Calculated properties

We ran r2SCAN+rVV10 on rev-vdW-DF2 geometries on an ordered monolayer of the carboxylic acid C12H25NO2 (R-COOH → RCOO* + ½ H2, R = 11-aminoundecyl) on bare Cu(111) surface (remark: not checked against measurements; a small difference, which magnifies errors) and found that its reaction energy ΔE$_{r}$ per molecule inserted into the monolayer (from 3.64 to 4.55 molecules/nm², negative if downhill) is -1.9 eV and its reaction energy ΔE$_{r}$ per molecule inserted into the monolayer (from 4.55 to 5.21 molecules/nm², negative if downhill) is -1.6 eV.